Simulation summary

r²SCAN gives orthorhombic B$_{2}$LaO$_{6}$Y (Pmn2$_{1}$, No. 31) a calculated bandgap energy of 5.17 eV.
Measurements on PbS (Fm-3m) find a band gap of 0.41 eV (cubic, 298 K). G0W0 with spin-orbit coupling gives galena (PbS) (Fm-3m) a calculated bandgap energy of 0.42 eV.
HSE06 predicts that BaHSi2B2O8F (P1) has a calculated bandgap energy of 6.08 eV.
HSE06 gives monoclinic Ga$_{2}$O$_{5}$Sr$_{2}$ (P2$_{1}$/c, No. 14) a calculated bandgap energy of 4.53 eV.
r2SCAN+U gives orthorhombic FeLi$_{2}$MnO$_{4}$ (Imma, No. 74) a calculated bandgap energy of 1.11 eV.
r²SCAN predicts that tetragonal NTaV (P4/nmm, No. 129) has a calculated bandgap energy of 0.00 eV.
HSE06 predicts that rhombohedral Ca$_{3}$CdO$_{14}$Ta$_{4}$ (R-3m, No. 166) has a calculated bandgap energy of 4.30 eV.
HSE06 predicts that rhombohedral As$_{2}$CaIn$_{2}$ (R-3m, No. 166) has a calculated bandgap energy of 0.38 eV.
HSE06 gives GdMg11FeSi11O36 (Pm, no. 6) a calculated bandgap energy of 3.47 eV.
HSE06 predicts that trigonal CdO$_{6}$PbTe (P312, No. 149) has a calculated bandgap energy of 2.15 eV.
an optimally tuned hybrid gives orthorhombic CO$_{2}$ (carbon dioxide) (Pnma, No. 62) a calculated bandgap energy of 11.81 eV.
r2SCAN+rVV10 gives Ga2Ge2AsTe (P-3m1) a calculated bandgap energy of 0.29 eV.
HSEsol gives monoclinic Ga$_{2}$Mg$_{17}$Se$_{24}$Zn$_{5}$ (Pm, No. 6) a calculated bandgap energy of 1.04 eV.
r²SCAN gives rhombohedral C$_{3}$Hf$_{2}$NSc$_{2}$ (R-3m, No. 166) a calculated bandgap energy of 0.00 eV.
HSE06 predicts that orthorhombic AgF$_{2}$NbO$_{2}$ (Cmmm, No. 65) has a calculated bandgap energy of 2.71 eV.
r2SCAN+rVV10 predicts that PbTiGe4O12 (P-31m) has a calculated bandgap energy of 1.81 eV.